| compound | case | theory | ZPE correction to the reaction energy, with separated products as the final state [eV] |
|---|---|---|---|
| otherwise H-covered Si(001)-2×1, strained by −1.5% in its plane | reaction Cl* + H* → HCl(g) (recombinative desorption) at neighbouring atoms of two dimers in one row (Si-Cl and Si-H), 2.29 nm² cell | r2SCAN+rVV10 | -0.08 |